Formula  Space group  Theory  Crystallographic density Dx [g/cc]  Energy above the lowest-energy combination of other phases [meV atom⁻¹]  E_coh per atom [eV/atom]  Fermi-level density of states [per eV per atom]
Hf3Ge2  P4/mbm, #127  r²SCAN  12.06  -13  6.13  0.61